an orthorhombic (Pca2_1) ZrO2(001) ferroelectric capacitor with Pt(110) electrodes at zero bias (8 cation planes thick, fcc Pt strained to fit the film, abrupt single-domain model, polarization counted from cubic fluorite, polarized from bottom to top, with one O moved from the film's outermost layer into the electrode at the top interface, one per 80 Å², neutral cell) was studied in r²SCAN+rVV10 (remark: not checked against measurements; the electrode is strained by up to 5.3%; an electrode reconstructed; the defect may be spread over several sites), where its number of electrons that the defect gives the bottom electrode's own atoms (Bader) equals 0.00, its number of electrons that the defect gives the top electrode's own atoms (Bader) equals 0.27, its Bader charge of the moved O equals -0.74 e and its depth of the moved O past the electrode's first metal plane equals 1.97 Å.